Simulation summary

With HSE06 ΔSCF on r2SCAN geometries, we obtain for the (N_O + Sr_La) complex in rhombohedral LaAlO3 (charge +2, atom: O with 1 N at 1.46 Å, 1 Al at 1.97 Å, 3 La at 2.60 to 3.10 Å and 1 Sr at 2.74 Å, 1.5 Å from the defect) (remark: such values missed their lab check) a ΔBE(O 1s) vs. defect-free bulk of 2.66 eV. With LAK ΔSCF on r2SCAN geometries, we obtain for an O atom (neighbours Ga at 1.81 Å (which has 4 O), Zn at 1.98 Å (4 O), Zn at 2.01 Å (4 O); 3.98 Å from the defect) at interstitial H (charge -1; as H on metal; nearest metals Zn at 1.6 Å, Zn at 2.0 Å, Zn at 3.2 Å, Ga at 3.2 Å and Zn at 3.5 Å) in amorphous Ga-Zn-O with Ga:Zn = 1:1 (remark: not checked against measurements; a learned potential made the glass; usually not the lowest form at this charge; without the cell's charged background, about 0.2 eV higher per unit of positive charge) an O 1s core-level shift (CLS) from the mean O binding energy in the pristine film of -0.55 eV. With HSE06 ΔSCF, we obtain for an O atom (bonded to 1 H at 0.97 Å, 1 Ga at 1.99 Å, 1 Zn at 2.17 Å and 1 In at 2.20 Å; bonded to the added H; 3.2 Å into the amorphous InGaZnO4 from the interface) at Cu on Ga's site with added H (charge 0; spin moment 1 μB; 3.6 Å into the amorphous InGaZnO4 from the interface) in a stack of amorphous SiO2 on an amorphous InGaZnO4 substrate (structural model 2) (remark: atoms' shifts narrowly missed their lab check; one small model of the interface; the mean of any spin-split line; a lower structure may be missing) an O 1s core-level shift relative to the same atom in the defect-free structure of 2.20 eV. With HSE06 ΔSCF, we obtain for an O atom (bonded to 3 Hf at 2.06 to 2.11 Å; 3.9 Å from the defect's centre; 2.1 Å into the amorphous HfO2 from the interface) at interstitial H (charge +1; 5.8 Å into the amorphous HfO2 from the interface) in a stack of amorphous HfO2/amorphous SiO2 heterostructure (remark: atoms' shifts narrowly missed their lab check; one small model of the interface) a core-level shift (CLS) of O 1s from its mean binding energy inside the pristine (defect-free) amorphous HfO2 of 0.21 eV. With r2SCAN ΔSCF on HSE06 geometries, we obtain for an O atom (bonded to 1 P at 1.65 Å and 1 Si at 1.67 Å with an angle of 158°; bonded to the added P; 0.1 Å into the Si from the interface) at a Si dangling bond (backed by two Si and one O) with P in place of the Si (charge 0; 0.5 Å into the Si from the interface) in a stack of Al2O3 on Si(001) (remark: atoms' shifts narrowly missed their lab check; one small model of the interface; includes this model's interface dipole) a core-level shift (CLS) of O 1s from its mean binding energy inside the pristine (defect-free) amorphous Al2O3 of -0.30 eV. With PBEsol ΔSCF on r2SCAN geometries, we obtain for the (F_O + H_i) complex in zircon-type ZrSiO4 (charge 0, atom: O with 1 Si at 1.65 Å and 2 Zr at 2.11 to 2.17 Å, 2.2 Å from the defect) (remark: such values missed their lab check) a ΔBE(O 1s) vs. defect-free bulk of -0.46 eV. With HSE06 ΔSCF on r2SCAN geometries, we obtain for the (Ge_Ga + In_Ga) complex in monoclinic Ga2O3 (charge +1, on the Ga site with 4 O at 1.84 to 1.87 Å and the Ga site with 6 O at 1.94 to 2.07 Å, atom: O with 1 Ge at 1.76 Å, 1 Ga at 1.87 Å and 1 In at 2.13 Å, 1.8 Å from the defect) (remark: such values missed their lab check) an O 1s XPS chemical shift vs. the equivalent site in the defect-free crystal of 1.06 eV and an O 1s core-level shift with respect to the site-averaged pristine bulk value of 1.19 eV. With PBEsol ΔSCF on HSE06 geometries, we obtain for an O atom (bonded to 3 Hf at 2.08 to 2.12 Å; 3.1 Å from the defect's centre; 2.4 Å into the amorphous HfO2 from the interface) at a Si dangling bond (backed by three Si) with added F (charge 0; 0.1 Å into the amorphous HfO2 from the interface) in a stack of (001)Si/HfO2 structure (remark: atoms' shifts narrowly missed their lab check; one small model of the interface) an O 1s core-level shift relative to the same atom in the defect-free structure of -0.03 eV, an initial-state O 1s binding energy shift relative to the same atom in the defect-free structure of -0.10 eV and a core-hole screening contribution to the O 1s shift with respect to the same atom in the absence of the defect of 0.07 eV. Calculations on an O atom (in C9H21O3Ti; bonded to C and Ti, and to Zr of the surface) of the adsorbed product of the step O-H* + Ti(OiPr)4 → O-Ti(OiPr)3* + iPrOH on OH-terminated m-ZrO2(001) (7.5 bridging OH nm⁻²) (adsorbate coverage of 0.93 per nm²) with HSE06 ΔSCF on r2SCAN+rVV10 geometries (remark: not checked against measurements; the product may have lower forms) yield a core-level O 1s binding-energy shift relative to O bonded to C and Ti in gaseous Ti(OiPr)4 of -0.14 eV. With HSE06 ΔSCF on HSE06+D3(BJ) geometries, we obtain for an O atom (bonded to 3 Hf at 2.04 to 2.51 Å; 1.9 Å from the defect's centre; 2.8 Å into the amorphous HfO2 from the interface) at an O vacancy (charge +2; 2.1 Å into the amorphous HfO2 from the interface) in a stack of single-layer WS2 with an amorphous HfO2 overlayer (remark: atoms' shifts narrowly missed their lab check; one small model of the interface; includes a wider rearrangement of the stack) a core-level shift (CLS) of O 1s from its mean binding energy inside the pristine (defect-free) amorphous HfO2 of 0.44 eV. With PBEsol ΔSCF on HSE06 geometries, we obtain for an O atom (bonded to 4 Al at 1.84 to 2.20 Å; 4.3 Å from the defect's centre; 3.1 Å into the amorphous Al2O3 from the interface at the Si face (0001) of 4H-SiC) at an O vacancy (charge +2; 5.3 Å into the amorphous Al2O3 from the interface at the C face (000-1) of 4H-SiC) in a stack of Al2O3 on 4H-SiC(0001) (remark: atoms' shifts narrowly missed their lab check; one small model of the interface; includes a wider rearrangement of the stack; not converged with the cell's size) an O 1s core-level shift relative to the same atom in the defect-free structure of 1.52 eV and an initial-state O 1s binding energy shift relative to the same atom in the defect-free structure of 1.76 eV. Calculations on an O atom (bonded to 1 H at 0.97 Å, 1 Si at 1.68 Å and 1 Zr at 2.36 Å; bonded to the added H; 0.3 Å into the amorphous Hf0.5Zr0.5O2 from the SiO2/Hf0.5Zr0.5O2 interface nearest the channel's lower face) at interstitial H (charge +1; 1.0 Å into the amorphous Hf0.5Zr0.5O2 from the SiO2/Hf0.5Zr0.5O2 interface nearest the channel's lower face) in a stack of Hf0.5Zr0.5O2/SiO2/(001) Si heterostructure with PBEsol ΔSCF on HSE06 geometries (remark: atoms' shifts narrowly missed their lab check; one small model of the interface; a final state kept from drawing electrons into an empty level; includes this model's interface dipole) yield an O 1s core-level shift relative to the mean binding energy inside the defect-free amorphous SiO2 on the channel's upper face of 1.87 eV, a ΔEIS(O 1s) relative to the mean line in defect-free amorphous SiO2 on the channel's upper face of 1.78 eV and a ΔEFS(O 1s) relative to the mean line in defect-free amorphous SiO2 on the channel's upper face of 0.09 eV. With r2SCAN ΔSCF on HSE06 geometries, we obtain for an O atom (bonded to 2 Ga at 1.81 to 1.88 Å and 1 Zn at 1.93 Å; 3.2 Å from the defect's centre; 5.6 Å into the amorphous InGa3Zn2O8 from the other interface) at an O vacancy with added N (charge -1; 6.2 Å into the amorphous InGa3Zn2O8 from the interface) in a stack of amorphous HfO2/amorphous InGa3Zn2O8 heterostructure (remark: atoms' shifts narrowly missed their lab check; one small model of the interface; includes a wider rearrangement of the stack) a core-level shift (CLS) of O 1s from its mean binding energy inside the pristine (defect-free) amorphous InGa3Zn2O8 of -0.37 eV. Calculations on an O atom (neighbours Zn at 1.94 Å (which has 3 O), Ga at 1.94 Å (4 O), Ga at 1.97 Å (4 O), Zn at 2.37 Å (4 O); 2.0 Å from the defect) at an O vacancy (charge +2; the missing O was bonded to 2 Ga and 1 Zn; nearest metals Ga at 1.6 Å, Ga at 2.0 Å, Zn at 2.4 Å, Ga at 3.3 Å and Zn at 3.3 Å) in amorphous multicomponent oxide with In, Ga and Zn cations in a mole ratio of 1:3:6 with r2SCAN ΔSCF (remark: not checked against measurements; a learned potential made the glass; includes a lasting rearrangement of the glass; without the cell's charged background, about 0.2 eV higher per unit of positive charge) yield an O 1s core-level shift (CLS) from the mean O binding energy in the pristine film of 1.04 eV. Calculations on an O atom (bonded to 1 Zn at 1.95 Å and 2 Hf at 2.09 to 2.16 Å; 3.1 Å from the defect's centre; 0.2 Å into the amorphous HfO2 from the interface) at interstitial O (charge -2; 0.8 Å into the amorphous In3GaZn2O8 from the interface) in a stack of amorphous HfO2/amorphous In3GaZn2O8 heterostructure with HSE06 ΔSCF (remark: atoms' shifts narrowly missed their lab check; one small model of the interface; includes a wider rearrangement of the stack) yield a core-level shift (CLS) of O 1s from its mean binding energy inside the pristine (defect-free) amorphous HfO2 of -0.29 eV. With PBEsol ΔSCF on HSE06 geometries, we obtain for an O atom (bonded to 3 Hf at 2.01 to 2.21 Å; 2.9 Å from the defect's centre; 2.9 Å into the amorphous HfO2 from the SiO2/HfO2 interface nearest the channel's upper face) at an O vacancy (charge 0; 3.5 Å into the amorphous HfO2 from the SiO2/HfO2 interface nearest the channel's upper face) in a stack of HfO2/SiO2 on Si(110) (remark: atoms' shifts narrowly missed their lab check; one small model of the interface; includes this model's interface dipole; not converged with the cell's size) an O 1s core-level shift relative to the mean binding energy inside the defect-free amorphous SiO2 on the channel's upper face of -1.75 eV and a ΔEIS(O 1s) relative to the mean line in defect-free amorphous SiO2 on the channel's upper face of -0.36 eV. With PBEsol ΔSCF on r2SCAN geometries, we obtain for Ta on Hf's site next to Y on Hf's site in HfZrO4 [Pc] (polar orthorhombic phase, Hf and Zr in alternate (001) planes, charge 0, atom: O with 1 Ta at 1.89 Å, 1 Zr at 2.24 Å and 1 Y at 2.33 Å, 1.9 Å from the defect) (remark: such values missed their lab check) an O 1s XPS chemical shift vs. the equivalent site in the defect-free crystal of 0.33 eV and an O 1s core-level shift with respect to the site-averaged pristine bulk value of 0.10 eV. With HSE06 ΔSCF, we obtain for an O atom (bonded to 2 Si at 1.69 to 1.74 Å, 1 Hf at 2.58 Å and 1 Zr at 2.61 Å; 3.3 Å from the defect's centre; 0.3 Å into the amorphous SiO2 from the interface) at an O vacancy with added Cl (charge +3; 0.5 Å into the amorphous SiO2 from the interface) in a stack of o-Hf0.5Zr0.5O2(100) on a-SiO2 (remark: atoms' shifts narrowly missed their lab check; one small model of the interface; the alloy is an ordered stand-in) an O 1s core-level shift relative to the same atom in the defect-free structure of 0.62 eV. With r2SCAN ΔSCF on HSE06 geometries, we obtain for an O atom (bonded to 1 Si at 1.55 Å; 0.0 Å from the defect's centre; 0.8 Å into the amorphous SiO2 from the interface) at an O dangling bond (backed by one Si) (charge -1; 0.8 Å into the amorphous SiO2 from the interface) in a stack of Si(111)–SiO2 interface model 2 (remark: atoms' shifts narrowly missed their lab check; one small model of the interface) a core-level shift (CLS) of O 1s from its mean binding energy inside the pristine (defect-free) amorphous SiO2 of -5.38 eV. With r2SCAN ΔSCF, we obtain for an O atom (neighbours Ga at 1.86 Å (which has 4 O), Zn at 1.92 Å (4 O), In at 2.09 Å (6 O); 2.47 Å from the defect) at an O vacancy holding two H (charge 0; as two H on metals; the missing O was bonded to 1 In and 2 Ga; nearest metals Ga at 2.0 Å, Ga at 2.2 Å, In at 2.7 Å, In at 3.4 Å and In at 3.6 Å) in amorphous multicomponent oxide with In, Ga and Zn cations in a mole ratio of 3:1:1 (remark: not checked against measurements; a learned potential made the glass) an O 1s core-level shift (CLS) from the mean O binding energy in the pristine film of -0.23 eV. Calculations on an O atom (of a hydroxyl; neighbours In at 2.20 Å (which has 6 O), In at 2.20 Å (5 O), In at 2.48 Å (4 O); H at 0.967 Å; 0.97 Å from the defect) at interstitial H (charge -1; as a hydroxyl; nearest metals In at 2.5 Å, In at 2.5 Å, Zn at 2.9 Å, In at 2.9 Å and Zn at 3.0 Å) in amorphous multicomponent oxide with In, Ga and Zn cations in a mole ratio of 2:1:3 with r2SCAN ΔSCF (remark: a learned potential made the glass; metals trap two of the electrons, and in HSE06 such forms are almost never as stable as charge +1; includes a lasting rearrangement of the glass; without the cell's charged background, about 0.2 eV higher per unit of positive charge) yield an O 1s core-level shift (CLS) from the mean O binding energy in the pristine film of 1.42 eV. Calculations on an O atom (neighbours Ga at 1.81 Å (which has 4 O), Zn at 1.97 Å (5 O), In at 2.12 Å (4 O); 3.86 Å from the defect) at interstitial H (charge -1; as H on metal; nearest metals In at 1.8 Å, In at 2.2 Å, Zn at 2.4 Å, Ga at 3.1 Å and Ga at 3.3 Å) in InGaZnO4 with an amorphous structure with LAK ΔSCF on r2SCAN geometries (remark: not checked against measurements; a learned potential made the glass; usually not the lowest form at this charge; includes a lasting rearrangement of the glass; without the cell's charged background, about 0.2 eV higher per unit of positive charge) yield an O 1s core-level shift (CLS) from the mean O binding energy in the pristine film of -0.12 eV. With PBEsol ΔSCF on r2SCAN geometries, we obtain for an O atom (bonded to 3 Hf at 1.99 to 2.04 Å; 2.5 Å from the defect's centre; 4.7 Å into the amorphous HfO2 from the electrode's outer plane) at an O vacancy (3.8 Å into the amorphous HfO2 from the electrode's outer plane) in a stack of Ti3AlC(001)/a-HfO2/Ti3AlC(001) stack (remark: atoms' shifts narrowly missed their lab check; one small model of the interface; the stack's own moments are left out; the shift's zero is unsure by a few tenths of an eV) a ΔBE(O 1s) vs. the defect-free a-HfO2 average at 3–5.5 Å from the metal of -0.20 eV, an initial-state part of the O 1s XPS chemical shift, measured from the mean line position 3–5.5 Å away from the metal in amorphous HfO2 with the defect absent of -0.23 eV and a final-state relaxation contribution to the O 1s BE shift relative to the average for atoms 3 to 5.5 Å from the metal in pristine amorphous HfO2 of 0.03 eV. With HSE06 ΔSCF on r2SCAN geometries, we obtain for an O atom (neighbours Ga at 1.84 Å (which has 4 O), Ga at 1.85 Å (4 O), Ga at 2.03 Å (5 O); 2.85 Å from the defect) at interstitial H (charge -1; as H on metal; nearest metals Ga at 1.5 Å, Ga at 2.6 Å, Ga at 2.8 Å, Ga at 3.4 Å and Zn at 3.4 Å) in amorphous multicomponent oxide with In, Ga and Zn cations in a mole ratio of 1:2:1 (remark: not checked against measurements; a learned potential made the glass; usually not the lowest form at this charge; includes a lasting rearrangement of the glass; without the cell's charged background, about 0.2 eV higher per unit of positive charge) an O 1s core-level shift (CLS) from the mean O binding energy in the pristine film of 0.73 eV.